r²SCAN gives ScPd6Sb in P4/mmm (+1.2% biaxial strain in the (100) plane) a density of states within about 0.2 eV of the Fermi level of 0.343 states/eV per atom, an energy relative to the unstrained cell of 3.832 meV/atom and a mean in-plane stress, positive in tension of 3.200 GPa.